Ti2WB2 in P4/mbm, (101) surface by r2SCAN meta-GGA -> surface energy 3.34 J/m²
D022 VNi$_{3}$(111) surface, spin polarization neglected by r2SCAN meta-GGA -> surface energy 2.85 J/m²